Simulation summary

Li2ZnGeO4 (space group Pmn21) (at 600 K) was studied in r²SCAN, where its lattice thermal conductivity along the a axis within a single 100 nm grain equals 7.8 W/(m K), its κ_L along b in a single 100 nm grain equals 3.2 W/(m K) and its lattice contribution to the thermal conductivity along c within one grain of size 100 nm equals 5.0 W/(m K).
Within r²SCAN, Pt3CrO8 (space group P63mc) is found to have a NN Cr–O separation of 1.93 Å and a NN Pt–O separation of 2.00 Å.